| Compound | Symmetry | Method | G0W0 electron lifetime at 2 eV [fs] | G₀W₀ IMFP for 2 eV electrons [nm] | G₀W₀ IMFP for 5 eV electrons [nm] | hot-hole lifetime at 2 eV (G0W0) [fs] | Hole IMFP at 2 eV (G0W0) [nm] |
|---|---|---|---|---|---|---|---|
| Y3As2Te | #164 | G0W0 from r²SCAN | 6.1 | 2.66 | 0.9 | 19.7 | 8.0 |